{"compound": "ZnYPO", "space_group": "P4/nmm", "system": "(101) surface plane", "method": "r2SCAN+rVV10", "surface formation energy [J/m^2]": 1.21}
{"compound": "Cr₄Al₃Mg₄BiS₁₆", "space_group": "P2/m", "system": "(101̄) surface plane", "method": "r2SCAN", "surface formation energy [J/m^2]": 0.84}
{"compound": "IrV₂B₂", "space_group": "Pnnm", "system": "(221) surface plane", "method": "PBEsol", "surface formation energy [J/m^2]": 3.06}
{"compound": "Mg4Al3Cr4SbS16", "space_group": "P2/m", "system": "(110) surface", "method": "r2SCAN", "surface formation energy [J/m^2]": 0.64}